gas-phase ligand exchange Cu(acac)2 + SiH(CH3)3 → CuH(acac) + Si(CH3)3(OC(CH3)(CHC(CH3)(O))), acac: acetylacetonate | ωB97X-D3(BJ) | Cu-H distance (new bond in the first product) 1.50 Å | Cu-H Mayer bond order (new bond in the first product) 0.94 | Hirshfeld charge on the Cu in the first product 0.52 e | Si-O distance (new bond in the second product) 1.68 Å | Si-O Mayer bond order (new bond in the second product) 1.01 | Hirshfeld charge on the Si in the second product 0.45 e